{"formula": "bare Ir(111) surface", "case": "band of the antisymmetric C-H stretch of CH3 bonded to Ir (2 modes per cell) at the reacting site before the step Me* → CH2* + H* (earlier: Me is adsorbed alone), 1.0 nm² supercell", "xc": "GGA-PBEsol", "average interatomic distance in the bonds that stretch [angstrom]": 1.102}
{"formula": "β-Si3N4(0001) with surface densities of 6.0 nm⁻² for NH2 and 6.0 nm⁻² for NH", "case": "band of the antisymmetric N-H stretch of weakly hydrogen-bonded NH2 bonded to Si (3 modes per cell) at the reacting site before the step N-H* + RuCp2 → N-Ru(C5H5)* + CpH, 1.5 nm² supercell", "xc": "GGA-PBEsol", "average interatomic distance in the bonds that stretch [angstrom]": 1.023}
{"formula": "bare Mo(110) surface", "case": "band of the Si-C stretch of CH3 bonded to Si (one mode per cell) at the reacting site before the step F* + SiMe3* → SiMe3F (earlier: SiMe3F dissociates at its bond to F), 1.1 nm² supercell", "xc": "rev-vdW-DF2", "average interatomic distance in the bonds that stretch [angstrom]": 1.905}
{"formula": "(101)-oriented alpha-cristobalite SiO2 with 4.9 Q3 Si-OH surface sites per nm²", "case": "band of the Si-O stretch of OH bonded to Si (mixed with the wag of SiH2 bonded to N and O; the lower in wavenumber of 2 such; 2 modes per cell) at the reacting site after the step O-SiMe3* + SiH2(NEt2)2 → O-SiH2(NEt2)* + SiMe3(NEt2) (earlier: SiMe3(NMe2) binds at O-H and loses NMe2 as HNMe2), 1.6 nm² supercell", "xc": "rev-vdW-DF2", "remark": "the product may have lower forms", "average interatomic distance in the bonds that stretch [angstrom]": 1.645}
{"formula": "Si(110) with 100% of its topmost atoms present as Si–H (one H each)", "case": "band of the antisymmetric Si-C stretch of CH3 bonded to Si (mixed with the rock of CH3 bonded to Si; 2 modes per cell) at the reacting site after the step Si-H* + SiMe3(NMe2) → Si-SiMe3* + HNMe2, 1.3 nm² supercell", "xc": "r²SCAN+rVV10", "remark": "the product may have lower forms", "average interatomic distance in the bonds that stretch [angstrom]": 1.874, "axial component of the bond's Cartesian interatomic force constant [eV/Å²]": 13.9, "portion of the band attributable to the stated motion [%]": 58}
{"formula": "hydroxylated α-Al2O3(0001), with 15.3 bridging OH per nm²", "case": "band of the O-H stretch of weakly hydrogen-bonded OH bonded to two Al (2 modes per cell) at the reacting site after the step O-H* + HfCl4 → O-HfCl3* + HCl, 1.4 nm² cell", "xc": "r²SCAN+rVV10", "remark": "the product may have lower forms", "average interatomic distance in the bonds that stretch [angstrom]": 0.964, "axial component of the bond's Cartesian interatomic force constant [eV/Å²]": 47.7, "H···Cl hydrogen-bond length [angstrom]": 2.33}
{"formula": "H/diamond(111) (one H on each outermost C)", "case": "band of the symmetric N-C stretch of CH3 bonded to N (mixed with the motion of the slab's own bonds; 4 modes per cell) at the reacting site after the step C-H* + Hf(NMe2)4 → C-Hf(NMe2)3* + HNMe2, 0.9 nm² supercell", "xc": "rev-vdW-DF2", "remark": "the product may have lower forms", "average interatomic distance in the bonds that stretch [angstrom]": 1.455}
{"formula": "clean Si0.25Ge0.75(001)-2×1", "case": "band of the Si-H stretch of SiH2 bonded to C and Si (2 modes per cell) at the reacting site after the step SiH3CH3(g) → SiH2CH3* + H* (at the two atoms of one dimer (bare Si and bare Si)), 2.5 nm² cell", "xc": "r²SCAN+rVV10", "remark": "the product may have lower forms", "average interatomic distance in the bonds that stretch [angstrom]": 1.489, "axial component of the bond's Cartesian interatomic force constant [eV/Å²]": 16.1}
{"formula": "bare Ru(0001) surface", "case": "band of the antisymmetric Pt-C stretch of CH3 bonded to Pt (2 modes per cell) at the reacting site after the step Pt(MeCp)Me3 → C9H15Pt* + H* (Pt(MeCp)Me3 dissociates at a C-H bond of the ring's methyl), 1.0 nm² supercell", "xc": "r²SCAN+rVV10", "remark": "the product may have lower forms", "average interatomic distance in the bonds that stretch [angstrom]": 2.038, "axial component of the bond's Cartesian interatomic force constant [eV/Å²]": 11.1}
{"formula": "aminated monoclinic HfO2(001), with 3.8 bridging NH2 and 3.8 bridging OH per nm²", "case": "band of the Hf-N stretch of NH bonded to three Hf (mixed with the antisymmetric Hf-O stretch of O bonded to three Hf; skeletal bend at Hf bonded to N and five O; the lower in wavenumber of 2 such; one mode per cell) at the reacting site after the step N-H* + HfCl4 → N-HfCl3* + HCl, 1.1 nm² cell", "xc": "GGA-PBEsol", "remark": "the product may have lower forms", "average interatomic distance in the bonds that stretch [angstrom]": 2.068}
{"formula": "amorphous InGaZnO4 surface with 6.9 OH groups per nm²", "case": "band of the Si-Cl stretch of Cl bonded to Si (mixed with the Si-Si stretch of Si bonded to three Cl and Si; the higher in wavenumber of 2 such; one mode per cell) at the reacting site after the step O-H* + O-Si(SiCl3)Cl2* → (O)2Si(SiCl3)Cl* + HCl (earlier: Si2Cl6 binds at O-H and loses Cl as HCl; SiCl3 = trichlorosilyl), 1.2 nm² supercell", "xc": "r²SCAN+rVV10", "remark": "one small patch, and a learned potential made the glass; the product may have lower forms", "average interatomic distance in the bonds that stretch [angstrom]": 2.042, "axial component of the bond's Cartesian interatomic force constant [eV/Å²]": 15.6, "portion of the band attributable to the stated motion [%]": 38}
{"formula": "In0.5Ga0.5P(001)-2x2 covered with H", "case": "band of the Zn-C stretch of CH3 bonded to Zn (one mode per cell) at the reacting site after the step Zn(CH3)2(g) + H* → ZnCH3* + CH4(g) (at a surface P atom; with one H on each dimer), 1.3 nm² supercell", "xc": "r²SCAN+rVV10", "remark": "the product may have lower forms", "average interatomic distance in the bonds that stretch [angstrom]": 1.916, "axial component of the bond's Cartesian interatomic force constant [eV/Å²]": 12.8}
{"formula": "bare Rh(111) surface", "case": "band of the antisymmetric N-C stretch of CH3 bonded to N (mixed with the rock of CH3 bonded to N; the higher in wavenumber of 2 such; one mode per cell) at the reacting site after the step SiMe3(NMe2) → SiMe3* + NMe2*, 1.0 nm² supercell", "xc": "rev-vdW-DF2", "remark": "the product may have lower forms", "average interatomic distance in the bonds that stretch [angstrom]": 1.472}
{"formula": "otherwise H-covered Ge(110)", "case": "band of the symmetric B-H stretch of BH2 bonded to two Ge (one mode per cell) at the reacting site after the step B2H6(g) → BH3* + BH3(g) (at two bonded surface atoms (bare Ge and bare Ge)), 1.4 nm² cell", "xc": "rev-vdW-DF2", "remark": "the product may have lower forms", "average interatomic distance in the bonds that stretch [angstrom]": 1.202}
{"formula": "bare W(110)", "case": "band of the S-C stretch of CH2 bonded to C and S (one mode per cell) at the reacting site after the step EtSH → SEt* + H* (EtSH dissociates at a bond to H), 1.1 nm² cell", "xc": "rev-vdW-DF2", "remark": "the product may have lower forms", "average interatomic distance in the bonds that stretch [angstrom]": 1.865}
{"formula": "hydroxylated h-La2O3(0001) (10.0 OH nm⁻²)", "case": "band of the O-H stretch of weakly hydrogen-bonded OH bonded to three La (the lower in wavenumber of 2 such; one mode per cell) at the reacting site before the step O-H* + HfCl4 → O-HfCl3* + HCl, 1.2 nm² supercell", "xc": "r²SCAN+rVV10", "remark": "one of several forms of this termination", "average interatomic distance in the bonds that stretch [angstrom]": 0.966, "axial component of the bond's Cartesian interatomic force constant [eV/Å²]": 47.5, "H···O hydrogen-bond length [angstrom]": 2.22}